monoclinic Mg4 O8 Ti1 Zr1 (C2/m, #12), neutral Va<sub>Mg</sub> defect (4-fold site), 28-atom supercell, referenced to the pure elements by GGA-PBEsol => formation enthalpy 8.87 eV